Calculated properties

PBEsol+DMFT gives HfVSe3Te (space group P3m1) (on the lattice of HfTaSe3Te) a largest lasting moment of a d shell in the paramagnet of 1.245 μB, a largest instantaneous moment of a d shell of 2.147 μB and a mass enhancement of the quasiparticles of 2.271.